First-principles data

Task: estimate the transition-state theory on ωB97M-V//r²SCAN+rVV10 result for the reaction Hf(NMe2)4 → HfC8H24N4(H)* (in which the surface's O-H bond parts, with what it took from the surface in brackets; Hf(NMe2)4 = tetrakis(dimethylamido)hafnium) at a full inhibitor layer of p-toluidine (bound by toluidine + OH* → C7H8N* + H2O; 4.2 per nm²) on amorphous HfO2 with 6.7 OH per nm² (1.19 nm² cell, gas at 10 Pa) (remark: not checked against measurements; a higher saddle may lie on the way; a product has no bond to the surface, and might desorb; one patch of a glass that a learned potential made; other bonds change too; the product can fall back, so it assumes a further step that takes 1 s; with estimated vibrations).
Answer: log10 of the site-normalised net rate (s⁻¹) at 150 °C, parallel reactions not considered -35.5, log10 of the site-normalised net rate (s⁻¹) at 250 °C, parallel reactions not considered -29.8 and log10 of the site-normalised net rate (s⁻¹) at 350 °C, parallel reactions not considered -27.8

Q: What does transition-state theory on HSE06-D3(BJ)//r²SCAN+rVV10 give for the reaction [C8H18O3P]* + Mo(CO)6 → [C8H18O3P]Mo(CO)5* + CO at a full inhibitor layer of octylphosphonic acid (bound by OctPO3H2 → OctPO3H2*; 4.5 per nm²), less one molecule per cell, on a-Al2O3 with a surface OH coverage of 7.2 per nm² (A = 1.11 nm², P = 10 Pa) (remark: not checked against measurements; one patch of a glass that a learned potential made; the reference layer relaxed to a lower form; the slab has a lower form; with estimated vibrations)?
A: The log10 of the site-normalised net rate (s⁻¹) at 150 °C, parallel reactions not considered is -16.6, the log10 of the site-normalised net rate (s⁻¹) at 250 °C, parallel reactions not considered is -13.5 and the log10 of the site-normalised net rate (s⁻¹) at 350 °C, parallel reactions not considered is -11.3.

Q: What does transition-state theory on optB88-vdW//r²SCAN+rVV10 give for the reaction C4H10O3P* → C4H10O2P* + O* at a full inhibitor layer of butylphosphonic acid (bound by BuPO3H2 → PC4H10O3* + ½ H2; 5.4 per nm²) on bare Cu(111) (1.48 nm² cell) (remark: r2SCAN+rVV10 missed its lab check on layers' densities and losses; faster ways of decomposing weren't searched; other bonds change too; the product can fall back, so it assumes a further step that takes 1 s; the products may lie far above their lowest places; with estimated vibrations)?
A: The log10 of the site-normalised net rate (s⁻¹) at 150 °C, parallel reactions not considered is -24.5, the log10 of the site-normalised net rate (s⁻¹) at 250 °C, parallel reactions not considered is -19.8 and the log10 of the site-normalised net rate (s⁻¹) at 350 °C, parallel reactions not considered is -16.7.

Task: estimate the transition-state theory on r²SCAN+rVV10 result for the reaction MoF6 → MoF4* + F* + F* at a full inhibitor layer of ethanol (bound by EtOH → C2H5O* + ½ H2; 5.9 per nm²), less one molecule per cell, on bare Mo(110) (1.54 nm² cell, gas at 10 Pa) (remark: not checked against measurements; the inhibitors move aside, over an unknown barrier; the product can fall back, so it assumes a further step that takes 1 s; the reference layer relaxed to a lower form; with estimated vibrations).
Answer: log10 of the site-normalised net rate (s⁻¹) at 250 °C, parallel reactions not considered 2.2, log10 of the site-normalised net rate (s⁻¹) at 400 °C, parallel reactions not considered 1.7 and log10 of the site-normalised net rate (s⁻¹) at 550 °C, parallel reactions not considered 1.4

Task: estimate the transition-state theory on r²SCAN+rVV10 result for the reaction [C5H14NSi]* + NiCp2 → C5H5* + [C5H14NSi]Ni(C5H5)* (NiCp2 = bis(cyclopentadienyl)nickel) at a full inhibitor layer of (dimethylamino)trimethylsilane (bound by SiMe3(NMe2) → SiC5H14N* + ½ H2; 1.9 per nm²) on bare (0001) face of ruthenium (A = 1.57 nm², P = 10 Pa) (remark: not checked against measurements; from a constrained structure, not a true saddle; the final products' energy is unknown; with estimated vibrations).
Answer: log10 of the site-normalised net rate (s⁻¹) at 150 °C, parallel reactions not considered -33.6, log10 of the site-normalised net rate (s⁻¹) at 250 °C, parallel reactions not considered -27.7 and log10 of the site-normalised net rate (s⁻¹) at 350 °C, parallel reactions not considered -23.6

Task: estimate the transition-state theory on rev-vdW-DF2//r²SCAN+rVV10 result for the reaction TiI4 → TiI3* + I* at a full inhibitor layer of aniline (bound by aniline → C6H6N* + ½ H2; 4.5 per nm²), less one molecule per cell, on bare TiN(100) (1.78 nm² cell, gas at 10 Pa) (remark: not checked against measurements; from a constrained structure, not a true saddle; its electronic state is in doubt; the product can fall back, so it assumes a further step that takes 1 s; the top may be a constrained point on the way into the layer; with estimated vibrations).
Answer: log10 of the site-normalised net rate (s⁻¹) at 250 °C, parallel reactions not considered -7.3, log10 of the site-normalised net rate (s⁻¹) at 400 °C, parallel reactions not considered -8.7 and log10 of the site-normalised net rate (s⁻¹) at 550 °C, parallel reactions not considered -9.6

Task: estimate the transition-state theory on rev-vdW-DF2//r²SCAN+rVV10 result for the reaction O-H* + SiH2I2 → O-SiH2I* + HI at a full inhibitor layer of (dimethylamino)trimethylsilane (bound by SiMe3(NMe2) + H* → SiC3H9* + C2H7N; 2.8 per nm²) on a-SiO2 with a surface OH coverage of 4.1 per nm² (A = 1.45 nm², P = 10 Pa) (remark: not checked against measurements; one patch of a glass that a learned potential made; the slab has a lower form; with estimated vibrations).
Answer: log10 of the site-normalised net rate (s⁻¹) at 250 °C, parallel reactions not considered -13.8, log10 of the site-normalised net rate (s⁻¹) at 400 °C, parallel reactions not considered -11.0 and log10 of the site-normalised net rate (s⁻¹) at 550 °C, parallel reactions not considered -9.2

Task: estimate the transition-state theory on r²SCAN+rVV10 result for the reaction [C4H9S]* + Hf(NMe2)4 → NMe2* + [C4H9S]Hf(NMe2)3 (Hf(NMe2)4 = tetrakis(dimethylamido)hafnium) at a full inhibitor layer of butanethiol (bound by BuSH → C4H9S* + ½ H2; 6.1 per nm²), less one molecule per cell, on bare W(110) (1.48 nm² cell, gas at 10 Pa) (remark: not checked against measurements; from a constrained structure, not a true saddle; the final products' energy is unknown; the reference layer relaxed to a lower form; with estimated vibrations).
Answer: log10 of the site-normalised net rate (s⁻¹) at 150 °C, parallel reactions not considered -60.1, log10 of the site-normalised net rate (s⁻¹) at 250 °C, parallel reactions not considered -49.9 and log10 of the site-normalised net rate (s⁻¹) at 350 °C, parallel reactions not considered -43.0